Calculations on the (110) surface plane of intermetallic MgSnBi2 (I-42d) (9.5 Å film) with MACE-MPA-0 (machine-learned potential) yield a surface energy γ of 0.24 J/m². With r²SCAN+rVV10, we obtain for the (110) surface plane of intermetallic MnCu2In (Fm-3m) (8.6 Å film) (remark: doubtful) a spin polarization P close to the Fermi level of -23.41 %. Calculations on the (100) surface plane of Rb5Cl4I (C2/m) (13.7 Å film) with r2SCAN yield an E_vac − E_VBM of 4.64 eV. Calculations on Pb10TeSSe8 (P-1) with LAK (remark: doubtful) yield a directional harmonic mean hole mass ⟨1/m_h*⟩⁻¹ of 0.156 m₀. Calculations on the (11-20) surface plane of intermetallic LaPt4CuGa2 (R-3m) (8.5 Å film) with HSE06 yield a density of states within about 0.2 eV of the Fermi energy of 0.424 states/eV per atom. Calculations on a Hf-on-Sc substitution (next to 10 Cu and 8 Ni) in intermetallic Sc2Ni5Cu5 (Pmmm) (1 in 4) with SCAN+rVV10 (remark: doubtful: it includes the strain energy of another functional's geometry) yield a ΔE_sub of 0.44 eV. Calculations on a Sn-on-Ge substitution (6-fold site) in lanthanum osmium germanide (LaOsGe3) (I4mm) (16.7% Sn) with PBEsol yield a density of states within about 0.4 eV of the Fermi energy of 0.383 states/eV per atom. Calculations on CsHg2GaSe4 (I222) with MS0 yield a CBM effective mass of 0.29 m₀. With HSE06, we obtain for the (101) surface plane of hafnium molybdenum germanide (Hf4MoGe3) (I4/mcm) (11.7 Å film) a density of states within about 0.2 eV of the Fermi energy of 0.410 states/eV per atom. With LDA, we obtain for the (100) surface plane of intermetallic TiIn (Pmma) (9.7 Å film) a calculated E_g of 0.00 eV. With MACE-MPA-0 (machine-learned potential), we obtain for CuHgO2 (C2/m) a cell volume per atom of 14.8 A^3/atom. Calculations on neutral C in an interstitial position in intermetallic Ca8AuBi5 (I-4) (28-atom cell) with HSE06 yield a calculated widest gap in the density of states around E_F of 0.462 eV and a calculated highest occupied to lowest unoccupied eigenvalue gap of 0.462 eV. With HSE06, we obtain for a neutral vacant Te site in a sheet of SiBiTe3 (30-atom cell) an E_vac − E_VBM of 5.57 eV. Calculations on a (100) film of ZrCo2P2 (about 7 Å thick (on the ordered crystal's own axes), with Cu for the outermost Co) with HSE12 yield a calculated E_g of 0.00 eV. With EAM (force field), we obtain for the (100) surface plane of intermetallic TiFe2Co5 (I4/mmm) (5.8 Å film) a surface energy γ of 1.87 J/m². With HSE06, we obtain for plutonium iridium silicide (PuIr2Si2) (P4/nmm) (remark: not the ground state) a density of states within about 0.4 eV of the Fermi energy of 0.436 states/eV per atom, a spin polarization P close to the Fermi level of 11.40 % and a highest spin magnetic moment among all atomic sites of 4.796 μ_B. Calculations on Pb4S3Se (Fmm2) with HSE06 yield a calculated widest gap in the density of states around E_F of 0.650 eV and a calculated highest occupied to lowest unoccupied eigenvalue gap of 0.650 eV. Calculations on intermetallic RhAg2Zn5 (I4/mmm) with PET-MAD-S 1.6 (machine-learned potential) yield a C44 of 60.27 GPa, a Poisson's ratio (Hill) of 0.355, a longitudinal wave speed c_L in a polycrystal of 4.016 km/s, a transverse elastic wave velocity in the polycrystal of 1.902 km/s and an elastic-constant Debye temperature T_D of 261.1 K. With vdW-DF2, we obtain for cesium chromium selenide (Cs4CrSe4) (I-42m) (remark: doubtful: it includes the strain energy of another functional's geometry) a heat of formation of -1.09 eV/atom. Calculations on the (10-10) surface of In5Sn (R32) (9.9 Å film) with PBEsol yield a nearest-neighbor distance averaged over all atoms of 3.125 Å, a film thickness (nucleus to nucleus) of 7.957 Å and a shortest interatomic distance of 3.004 Å. Calculations on intermetallic Ti4MoWCr6 (I4/mmm) with vdW-DF-cx (remark: doubtful: it includes the strain energy of another functional's geometry) yield a ΔH_mix relative to Ti2WCr3 (P4/mmm) and Ti2MoCr3 (P4/mmm) of -8.983 meV per atom. Calculations on Mo substituting for Ta in TaZnAl2 (P4/mmm) (1 in 8) with PBEsol yield a density of states within about 0.4 eV of the Fermi energy of 0.469 states/eV per atom. With HSE06, we obtain for the (010) surface plane of strontium yttrium gold selenide (SrYAuSe3) (P21/m) (8.2 Å film) a nearest-neighbor distance averaged over all atoms of 2.642 Å, a film thickness (nucleus to nucleus) of 7.088 Å and a shortest interatomic distance of 2.442 Å. Calculations on a Te-on-Ti substitution in calcium titanium oxide (CaTi2O4) (Cmcm) (1 in 12) with OFR2 yield a density of states within about 0.4 eV of the Fermi energy of 0.370 states/eV per atom. Calculations on Au substituting for Ir in CaIr4Zn8 (I4/mmm) (6.25% Au) with PBEsol yield a density of states within about 0.4 eV of the Fermi energy of 0.383 states/eV per atom. With HSE06, we obtain for a neutral vacant C site in titanium gold carbide (Ti3AuC) (Pm-3m) (40-atom cell, from the pure elements) (remark: doubtful: it includes the strain energy of another functional's geometry) an energy of formation of 3.19 eV. With optPBE-vdW, we obtain for an As-on-Bi substitution in bismuth indium sulfide (BiInS3) (Pnma) (1 in 8) (remark: doubtful: it includes the strain energy of another functional's geometry) a ΔE_sub of 0.74 eV. With PBEsol, we obtain for a neutral Hf-on-Ga antisite in Hf10Ga6C (P-31m) (34-atom cell) a density of states within about 0.4 eV of the Fermi energy of 0.729 states/eV per atom. Calculations on a neutral vacant Br site in EuBrI (Pnma) (24-atom cell) with PBEsol yield a net magnetic moment of the simulation cell (spin only) of 57 μ_B and a highest spin magnetic moment among all atomic sites of 6.985 μ_B. Calculations on the (11-20) surface plane of manganese gold nitride (Mn2AuN) (R-3m) (5.7 Å film) with WC (remark: doubtful: it includes the strain energy of another functional's geometry) yield a surface energy γ of 2.01 J/m². Calculations on a N-on-O substitution in Rb2In2As2O (C2/m) (1 in 4) with PBEsol+SOC yield a net magnetic moment of the simulation cell (spin only) of 0.975 μ_B, a highest spin magnetic moment among all atomic sites of 0.381 μ_B and a largest orbital moment magnitude on any atom of 0.002 μ_B. With r2SCAN, we obtain for a neutral vacant Mn site in a sheet of tantalum manganese telluride (TaMnTe2) (32-atom cell) a density of states within about 0.4 eV of the Fermi energy of 0.498 states/eV per atom, a spin polarization P close to the Fermi level of 2.07 %, a net magnetic moment of the simulation cell (spin only) of 10.71 μ_B and a highest spin magnetic moment among all atomic sites of 2.836 μ_B.